Computed values

gaseous EtCHO, name: propanal by binary-encounter-Bethe (BEB) theory on Hartree-Fock orbitals with an ωB97M-V threshold => peak total electron-impact ionization cross section 8.63 Å²
gaseous HfI(NMe2)2, name: bis(dimethylamido)iodohafnium by binary-encounter-Bethe (BEB) theory on Hartree-Fock orbitals with an ωB97M-V threshold (remark: not checked against measurements; Hartree-Fock's electronic state may differ from DFT's) => peak total electron-impact ionization cross section 25.1 Å², electron energy at the peak of the ionization cross section 68 eV
gaseous TiCl3(OtBu), name: (tert-butoxo)trichlorotitanium by binary-encounter-Bethe (BEB) theory on Hartree-Fock orbitals with an ωB97M-V threshold (remark: not checked against measurements; Hartree-Fock's electronic state may differ from DFT's) => peak total electron-impact ionization cross section 23.3 Å², electron energy at the peak of the ionization cross section 77 eV
gaseous Ru(C4H6)(CO), name: (butadiene)(carbonyl)ruthenium by binary-encounter-Bethe (BEB) theory on Hartree-Fock orbitals with an ωB97M-V threshold (remark: not checked against measurements; Hartree-Fock's electronic state may differ from DFT's) => peak total electron-impact ionization cross section 18.2 Å², electron energy at the peak of the ionization cross section 77 eV
gaseous AlMe2(OAc), name: (acetato)dimethylaluminium by binary-encounter-Bethe (BEB) theory on Hartree-Fock orbitals with an ωB97M-V threshold (remark: not checked against measurements) => peak total electron-impact ionization cross section 15.1 Å², electron energy at the peak of the ionization cross section 79 eV